Computed values

KSbP$_{2}$S$_{6}$ [P2$_{1}$2$_{1}$2$_{1}$] by r2SCAN+rVV10 → maximum thickness-shear mode (TSM) coupling k² 4.0 %, largest transverse piezoelectric stress coefficient e$_{31}$,f of a film clamped in plane 0.56 C/m2, maximum energy harvesting figure of merit e$_{31}$,f²/ε 1.2 GPa